aqueous cleavage of the Si-Si bond of SiH(OSiH3)(SiH3)-SiH3 (a cluster model of silicon's native oxide) by F⁻ with NH4⁺, 3 extra explicit H2O, [preassociated etchant] = 1 M, associative mechanism by ωB97M-V/C-PCM//B3LYP-D4 (remark: this method missed its lab check; no saddle was found, so a constrained structure stands in for it) → Gibbs energy of activation Δ‡G for TS1 measured from the isolated reactants (formation of the Si-F bond, 25 °C) 47.0 kJ/mol, ΔG(TS2, Si–Si cleavage) vs. separated reactants at 25 °C 77.0 kJ/mol
Ge(111) saturated with one H on every outermost Ge atom, reaction Ge-H* + WF6 → Ge-WF5* + HF (ligand exchange on a hydrogen-ended surface), surface cell area 1.25 nm² by HSE06-D3(BJ)//r²SCAN+rVV10 with a ωB97M-V cluster correction (remark: not checked against measurements) → reaction energy from separated reactants to separated products 0.70 eV, pre-desorption reaction energy, from separated reactants to adsorbed products 0.61 eV, energy needed to release the adsorbed product into the gas phase 0.09 eV
amorphous In-Ga-Zn oxide (In:Ga:Zn = 1:4:1), Zn atom (with a share of the trapped electrons; neighbours O at 1.89, 1.95 and 2.09 Å; nearest metal In at 2.61 Å; 3.49 Å from the defect) at interstitial H (charge -1; as a hydroxyl; nearest metals Ga at 2.3 Å, Ga at 2.5 Å, Ga at 2.5 Å, Ga at 2.9 Å and In at 3.3 Å) by LAK ΔSCF on r²SCAN geometries (remark: not checked against measurements; a learned potential made the glass; metals trap two of the electrons, and in HSE06 such forms are almost never as stable as charge +1; includes a lasting rearrangement of the glass; without the cell's charged background, about 0.2 eV higher per unit of positive charge) → Zn 2p BE shift vs. mean Zn BE of the defect-free film -0.48 eV
TaC (Fm-3m), Be migration by the vacancy mechanism, on C's site, paired with a vacancy of C by optB86b-vdW on r²SCAN geometries (remark: not checked against measurements; activation energies built on it missed their lab check) → Em (3D) 2.72 eV, highest saddle-point energy for solute jumps, relative to the most stable solute–vacancy pair 2.72 eV
surface reaction cyclo[CCCCHCHCH](ads) → cyclo[CCCCCHCH](ads) + H(ads) on Ti5Si3(0001) with mixed Si/Ti termination by harmonic transition-state theory on optB88-vdW//rev-vdW-DF2 (remark: the same calculation in rev-vdW-DF2 missed its lab check on barriers; the program warned about an electronic state) → log10(k1/s⁻¹), forward step, T = 200 °C -10.2, log10(k1/s⁻¹), forward step, T = 300 °C -6.1, log10(k1/s⁻¹), forward step, T = 400 °C -3.1, log10 of the backward rate constant in site⁻¹ s⁻¹ at 300 °C and unit coverages -4.1
the gas-phase dissociative electron attachment e⁻ + CrO2H(NMe2) → CrO2(NMe2)⁻ + H by ωB97M-V//ωB97X-D3(BJ) (remark: not checked against measurements; unsure, as CCSD(T) disagrees; the double hybrid and the other functionals disagree) → thermochemical threshold at 0 K 0.07 eV
ZrSiO4 (I41/amd), Ru substitutional on Zr (Ru_Zr) by DFT-r2SCAN (remark: this charge state isn't settled) → Bader charge of the Ru atom in charge state 0 2.06 e, Bader charge of the Ru atom in charge state -2 1.24 e
tetragonal SrTiO3 (I4/mcm), Co on Ti's site, charge +1, spin 1, about C1 symmetry, nucleus: Co with 6 O at 1.75 to 1.99 Å, part of the defect and with the most spin by DD-PBE0 on HSE06 geometries (remark: not checked against measurements; a lower, rearranged state exists; some of the distortion may be the host's own) → CQ(⁵⁹Co) 72.5 MHz
reduced-density amorphous InGaZnO4 (ρ = 5.53 g cm⁻³), O atom (neighbours Ga at 1.84 Å (which has 4 O), In at 2.10 Å (4 O), In at 2.14 Å (4 O); 3.48 Å from the defect) at an O vacancy (charge 0; the missing O was bonded to 3 In and 1 Zn; nearest metals In at 1.7 Å, Zn at 2.0 Å, In at 2.5 Å, In at 2.9 Å and In at 2.9 Å), smeared by 1 eV, energy axis anchored to the peak position measured for ZnO by r²SCAN with half a core hole (remark: such values missed their lab check; a learned potential made the glass) → O K-edge XANES onset energy at σ = 0.25 Mb 531.48 eV, E_centroid (O K-edge XAS, 528–548 eV) 538.51 eV, E_peak (O K-edge XAS, peak 1 of 3) 535.8 eV, O K-edge NEXAFS peak energy (2nd peak out of 3) 538.5 eV, energy of the 3rd of 3 peaks in the O K-edge XAS spectrum 546.9 eV
bilayer of MoSiGeN4 (N-Si-N-Mo-N-Ge-N from the bottom) on MoSiGeN4 (N-Ge-N-Mo-N-Si-N from the bottom) sliding from AbBcBbA BaAcAaB to AbBcBbA CbBaBbC stacking, stacking sequence read from the bottom up, capital letters denote anions by rev-vdW-DF2 (remark: not checked against measurements; this method probably binds layers somewhat too strongly) → interlayer binding energy (in AbBcBbA BaAcAaB stacking) 26.14 meV/Å², sliding barrier (out of AbBcBbA BaAcAaB stacking) 48.40 meV per unit cell, sliding barrier per area (out of AbBcBbA BaAcAaB stacking) 6.400 meV/Å², sliding barrier (out of AbBcBbA CbBaBbC stacking) 0.44 meV per unit cell
Ni3Si (Pm-3m), Ir diffusion via vacancies, on the Ni sublattice, in a pair with one Ni vacancy by DFT-r2SCAN → q_Bader(Ir) at the transition state -1.15 e, magnetic moment of Ir at the transition state 0 μB, saddle-point relaxation volume 2.9 Å^3, d_min(Ir-Si) at the TS 2.29 angstrom, d_min(Ir-Ni) at the TS 2.45 angstrom
amorphous HfO2 on monolayer WSe2, O atom (bonded to 2 Hf at 1.93 to 1.98 Å with an angle of 109°; 3.0 Å from the defect's centre; 1.2 Å into the amorphous HfO2 from the interface) at an O dangling bond (backed by one Hf) with Cl in place of the O (charge 0; 1.2 Å into the amorphous HfO2 from the interface) in a stack by r²SCAN ΔSCF on HSE06+D3(BJ) geometries (remark: atoms' shifts narrowly missed their lab check; one small model of the interface) → O 1s core-level shift (CLS) referenced to the same atom in the defect-free cell -0.25 eV
heavily Be-doped GaAlAs2 (P-4m2) with 3.12% substitution on the Ga sublattice (3.4×10²⁰ cm⁻³), ordered alloy, periodically repeated neutral dopants, lattice constants fixed at the undoped r2SCAN values, no SOC by TASK on r²SCAN geometries (remark: not checked against measurements) → undoped-host Γ-valley offset EΓ − Ec 0.161 eV, Gamma-valley energy shift with respect to the CB edge due to doping -0.007 eV, energy of the conduction-band valley on the Γ→M line at 0.94 of its length relative to the CB minimum, undoped host 0.354 eV, doping-induced change in the energy of the electron valley at 0.94 along the Γ→M line above the conduction band edge -0.009 eV
dissociation of adsorbed O2 into 2 adsorbed O atoms on Ir(111) at a Cl precoverage of 7.8 nm⁻², 1.03 nm² surface supercell by rev-vdW-DF2 (remark: this method missed its lab check on clean surfaces' barriers; the layer rearranges into a higher form than its reference, and a lower one may exist; the search may have missed a lower arrangement of the layer; any barrier to entering the layer is left out) → energy of the activated complex relative to the reactant in the gas phase -0.78 eV
the reaction CH3OH* → CH3O* + H* on Ru(0001) precovered with 5.9 O per nm², 1.02 nm² cell by rev-vdW-DF2 (remark: not checked against measurements) → ΔE of reaction with adsorbates at infinite separation 0.17 eV
a Ga vacancy near the interface of SiO2 on the polar faces of GaN, 1.2 Å into the GaN from interface 2, the N face, (000-1), of GaN against SiO2, at a site bonded to 4 N, Fermi level at the VBM of GaN, against α-Ga by DFT-HSE06 (remark: one site in one model; includes a wider rearrangement of the stack; not converged with the cell's size; a hybrid's energy for a metal is a doubtful reference; not checked against measurements) → defect formation energy in charge state +4 1.75 eV, defect formation energy in charge state +3 1.26 eV, defect formation energy in charge state +2 2.34 eV, defect formation energy in charge state +1 3.80 eV, defect formation energy in charge state 0 5.39 eV
a-Ga-Zn-O (cation ratio Ga:Zn = 1:1), Ga atom (bonded to 4 O; 3.77 Å from the defect) at an O vacancy holding one H (charge -1; as H on metal; the missing O was bonded to 2 Ga and 1 Zn; nearest metals Ga at 1.2 Å, Ga at 1.7 Å, Zn at 2.7 Å, Ga at 3.5 Å and Zn at 3.6 Å) by LAK on r²SCAN geometries (remark: such values missed their lab check; a learned potential made the glass; metals trap two of the electrons) → ⁷¹Ga quadrupole coupling C_Q (eQV_zz/h) 12.2 MHz
amorphous In-Ga-Zn oxide (In:Ga:Zn = 1:1:2), O atom (of those within 4 Å) whose 1s level changes most at an O vacancy holding one H (charge -1; with two electrons trapped on metals) by r²SCAN ΔSCF (remark: not checked against measurements; a learned potential made the glass; most sites may ionize in a larger cell; some sites include a lasting rearrangement of the glass; most sites are probably less stable than at charge +1) → 1σ of the O 1s CLS (N = 29 sites) 0.59 eV
amorphous In-Ga-Zn oxide (In:Ga:Zn = 2:1:1), O atom (bonded to 3 In and 1 Ga; 3.79 Å from the defect) at interstitial H (charge +1; as a hydroxyl; nearest metals In at 2.5 Å, In at 2.5 Å, Ga at 2.5 Å, Ga at 2.5 Å and In at 2.9 Å) by LAK on r²SCAN geometries (remark: such values missed their lab check; a learned potential made the glass) → ¹⁷O C_Q 2.62 MHz
OH-terminated amorphous Al2O3 (7.2 OH nm⁻²), surface Al atom (bonded to 4 O, and to O of the adsorbate; 1.8 Å below the adsorbate-free surface's top heavy atom) beside intact adsorbed BuPO3H2, adsorbed at an areal density of 0.45/nm² by HSE06 ΔSCF on r²SCAN+rVV10 geometries (remark: its lab check passed, but had no case like this; one small patch, and a learned potential made the glass; the surface is metastable, as it has a lower form; its calibration, in a metal, may not carry over) → Al 2p3/2 binding energy (referenced to the vacuum level of the adsorbate-free surface, calibrated to one measured line) 79.81 eV
surface reaction CH3C(CH2)(CH3)N(a) → CH3C(CH2)CH3(a) + N(a) on the Si termination of Mo3Si(110) in the presence of 14.8 preadsorbed Si atoms per nm², 1.35 nm² surface supercell by optB88-vdW//rev-vdW-DF2 (remark: the same calculation in rev-vdW-DF2 missed its lab check on clean surfaces' barriers; the surface itself rearranges; the layer rearranges into a higher form than its reference, and a lower one may exist; an adsorbed state may be short-lived; the layer rearranges into a lower form than its reference; the layer has a lower arrangement that the search missed; the barrier may be too low, as DFT didn't follow the whole path) → Ea,rev (from separately adsorbed products) 1.32 eV
In-Ga-Zn oxide (amorphous, 5:1:6 metal atomic ratio), O atom (bonded to 4 In at 2.08 to 2.32 Å), quenched structure 6, no defects by r²SCAN with semicore states (remark: such values missed their lab check; a learned potential made the glass) → ¹⁷O C_Q 1.87 MHz
amorphous In-Ga oxide (In:Ga = 1:2), Ga atom (bonded to 4 O at 1.83 to 1.87 Å) (the lower in coupling of 2 such), defect-free, quenched sample 6 by LAK on r²SCAN geometries (remark: such values missed their lab check; a learned potential made the glass) → ⁷¹Ga quadrupole coupling C_Q (eQV_zz/h) -12.9 MHz
monoclinic HfO2, space group P21/c, doped with lutetium (6.25% of cation sites) and containing 1.56% compensating oxygen vacancies, Hf30Lu2O63 SQS supercell, one configuration, matched to the polar phase's (111) plane at -2% biaxial strain, own lowest-energy orientation by DFT-r2SCAN (remark: not checked against measurements; the monoclinic phase is strongly distorted) → film energy relative to the polar orthorhombic phase (Pca2_1) film -2.7 meV per formula unit
HfSi(210) surface reaction SiFI* → SiF* + I* (Si-terminated slab, cell edges b < c < a) by optB88-vdW//rev-vdW-DF2 (remark: the same calculation in rev-vdW-DF2 missed its lab check) → intrinsic activation energy of the surface step, from the adsorbed reactant 0.42 eV
the reaction (CH3)2NNH2* → CH3N(CH2)NH2* + H* on Mo(110) precovered with 1.7 C6H6 per nm², 1.75 nm² cell by rev-vdW-DF2 (remark: this method missed its lab check on clean surfaces' barriers; the clean surface's cell may differ in width) → ΔΔE_TS (covered − clean, each vs. gas phase) 0.28 eV
N on O's site near the interface of amorphous SiO2 on amorphous InGaZnO4, 5.5 Å into the amorphous SiO2 from interface 1, at a site bonded to 2 Si by DFT-r2SCAN (remark: one site in one model; a metastable level in HSE06; the same calculation in HSE06 missed its lab check) → +1/0 CTL referenced to the VBM of amorphous InGaZnO4 0.03 eV
wurtzite-type Al0.67Sc0.33N(0001) capacitor with Ti-terminated TiN(111) electrodes at zero bias, 8 cation planes thick, ordered alloy with zigzag chains of the rarer cation, rock-salt TiN strained to fit the film, single domain, with 1/3 O added for each outermost cation at its top interface, polarized toward the top interface by r²SCAN+rVV10 (remark: the same calculation in HSE06 missed its lab check; the electrode is strained by up to 5.6%) → n-type Schottky barrier with polarisation pointing away from the interface 0.66 eV, electron injection barrier at the electrode to which the polarization points 1.58 eV, hole Schottky barrier height with polarization pointing away from the interface 2.70 eV, p-type Schottky barrier with polarisation pointing towards the interface 1.78 eV
SiH2N(C(CH3)(NCH3))(CH3) adsorbed on Ni/Si-terminated NiSi(010) (axes b < a < c) by rev-vdW-DF2 → nearest-neighbour N_ads–Si_surf distance 1.77 angstrom, nearest-neighbour C_ads–Si_surf distance 2.02 angstrom, nearest-neighbour N_ads–Ni_surf distance 2.14 angstrom, shortest Si_ads–Si_surf distance 2.29 angstrom, nearest-neighbour Si_ads–Ni_surf distance 2.35 angstrom, nearest-neighbour H_ads–Ni_surf distance 1.71 angstrom
In-Ga-Zn oxide (amorphous, 1:3:6 metal atomic ratio), O atom (bonded to 1 In, 1 Ga and 1 Zn at 1.83 to 2.10 Å), quenched structure 7, no defects by LAK on r²SCAN geometries (remark: such values missed their lab check; a learned potential made the glass; the sign means little, as η is near 1) → ¹⁷O C_Q 3.94 MHz
pristine copper (111) substrate, surface Cu atom (bonded to H and 9 Cu, and to Si of the adsorbate; level with the adsorbate-free surface's top heavy atom; one of 2 alike) beside intact adsorbed SiH2(NEt2)2, adsorbed at an areal density of 0.67/nm² by r²SCAN on r²SCAN+rVV10 geometries → Bader charge on Cu in the ground state -0.01 e, Bader atomic charge q(Cu) in the core-hole final state, hole charge counted 0.50 e
hydroxylated wurtzite ZnO(10-10) bearing terminal OH, bridging OH and H2O at 3.0, 3.0 and 3.0 per nm² respectively, Hf atom (in C8H25HfN4; bonded to 4 N, and to O of the surface) of reacted Hf(NMe2)4 (turned into C8H25HfN4 (with H from the slab, on O)), adsorbed at an areal density of 0.75/nm² by r²SCAN ΔSCF on r²SCAN+rVV10 geometries (remark: its lab check passed, but had no case like this; its calibration, in a metal, may not carry over; other products may be lower; less sure for a transition metal in a compound) → Hf 4f7/2 binding energy (referenced to the vacuum level of the adsorbate-free surface, calibrated to one measured line) 20.12 eV